Computed values

Compound  Symmetry  System  Functional  Result
BaCuBSe3  C2/m  at 4 GPa  HSE06  calculated VBM–CBM gap 1.46 eV
In₂Al₂N₃As  Cm  -  PET-OMat-S (machine-learned potential)  formation energy from the elements -0.37 eV/atom